| Crystal | Case | Functional | Remark | Result |
|---|---|---|---|---|
| rutile TiO2 with 2 Al for Ti and 1 O vacancy in 16 formula units | lowest arrangement found, (110) film clamped to the lattice of RuO2, space group Cm, the ideal rutile cell's axes a ≤ b | PBEsol | not checked against measurements; the rutile cell can't hold a distortion that may lower it; for one orientation of the dopants; undoped rutile TiO2 comes out much too soft; includes local shifts around the defects | avg. Ti polar shift ∥ a 0.044 Å; average b-axis polar displacement of titanium atoms 0.044 Å; mean polar displacement Δ_Ti along c 0.115 Å |
| perovskite-phase SrTiO3 with La occupying 1 of the Sr sites and Sc occupying 1 of the Ti sites in 8 formula units | one quasi-random cell, stress-free, space group R3, pseudocubic axes a ≤ b ≤ c | LDA | not checked against measurements; its symmetry isn't settled; omits the quantum motion that keeps real SrTiO3 non-polar; includes local shifts around the defects | avg. Ti polar shift ∥ a 0.041 Å; average b-axis polar displacement of titanium atoms 0.041 Å; mean polar displacement Δ_Ti along c 0.041 Å |
| anatase TiO2 with 1 In for Ti and 1 F for O in 8 formula units | lowest arrangement found, stress-free, space group Cmm2, the ideal anatase cell's axes a ≤ b | LDA | not checked against measurements; includes local shifts around the defects | avg. Ti polar shift ∥ a 0.000 Å; average b-axis polar displacement of titanium atoms 0.000 Å; mean polar displacement Δ_Ti along c 0.046 Å; P_ionic from formal oxidation states 4.8 μC/cm2 |
| Sc-doped anatase TiO2 with 2 Sc substituting for Ti and 1 oxygen vacancy per 24 formula units | Pmm2 symmetry, lowest in energy of the configurations tested, relaxed at zero stress, axes as in ideal anatase (a ≤ b) | LDA | not checked against measurements; includes local shifts around the defects | avg. Ti polar shift ∥ a 0.000 Å; average b-axis polar displacement of titanium atoms 0.000 Å; mean polar displacement Δ_Ti along c 0.007 Å; P_ionic from formal oxidation states 1.1 μC/cm2 |